{"formula": "BaZnGe", "sg": "P-6m2", "xc": "r²SCAN", "formation energy [eV per atom]": -0.6}
{"formula": "Ni4HfSc2Ge2Si2", "sg": "Immm, no. 71", "xc": "r²SCAN", "mass per unit volume [g/cm3]": 7.43, "E_compound − E_competing phases [meV atom⁻¹]": 12, "atomization energy per atom [eV per atom]": 5.38, "Fermi-level density of states [per eV per atom]": 0.54}
{"formula": "BiBaTlTeO6", "sg": "P4/nmm, no. 129", "xc": "HSE06", "theoretical bandgap energy [eV]": 2.7}
{"formula": "WFeBa2O8", "sg": "I-4, no. 82", "xc": "r²SCAN", "formation energy [eV per atom]": -2.4}
{"formula": "AuAgO2", "sg": "P21/c, no. 14", "xc": "r²SCAN", "hydrogenic donor binding energy [meV]": 123.0, "donor Bohr radius [angstrom]": 5.3, "static relative permittivity εr screening a point charge": 11.2}
{"formula": "In3GeO6", "sg": "Cmc21, no. 36", "xc": "r²SCAN", "magnetization M [μB per atom]": 0.0}
{"formula": "Ti2O", "sg": "Fd-3m, no. 227", "xc": "r²SCAN", "shear modulus μ [GPa]": 32, "Young's modulus (Y) [GPa]": 90}
{"formula": "Sr4PdSe3", "sg": "Pm-3m", "xc": "HSE06", "theoretical bandgap energy [eV]": 2.3}